Computed values

* SnMgTiTe4, neutral Sn-on-Mg antisite in a sheet, 28-atom cell: WC (remark: doubtful) work function 4.89 eV
* rhombohedral ScAlAs2 [No. 166], (11-20)-oriented surface, film 5.7 angstroms in thickness: PBEsol work function 4.17 eV
* trigonal MoSTe [No. 156], nanosheet, 4 monolayers: LDA (remark: doubtful) work function 5.24 eV
* monoclinic Ni2Al5 [No. 12], (110)-oriented surface, film 10.6 angstroms in thickness: LDA work function 4.01 eV
* LiRuGa2, slab model of the (110) surface, thickness ≈ 11 Å: RPBE work function 3.94 eV
* tetragonal BaIn4 [No. 139], (100)-oriented surface, film 9.9 angstroms in thickness: PBEsol work function 3.77 eV
* PtFe, slab model of the (110) surface, about 8 Å thick, with ruthenium in place of the outermost iron: r2SCAN (remark: doubtful) work function 5.13 eV
* monoclinic TiNbGe2Si2 [No. 5], (100)-oriented surface, film 4.3 angstroms in thickness: PBE work function 4.33 eV
* RuCo2, slab model of the (100) surface, ~9 Å slab cut parallel to the {10-12} planes of the hexagonal parent structure: LDA work function 4.59 eV
* orthorhombic ordered Hf0.5Zr0.5Ge [No. 59], (100)-oriented surface, film 6.0 angstroms in thickness: optB88-vdW work function 4.22 eV
* orthorhombic ZrNiGe2 [No. 31], (100)-oriented surface, film 5.9 angstroms in thickness: PBEsol work function 4.21 eV
* fluorite-type cobalt disilicide, (111)-oriented surface, film 15.5 angstroms in thickness: LDA work function 5.27 eV; vs experimental value: CoSi2 (Fm-3m): work function 4.4 eV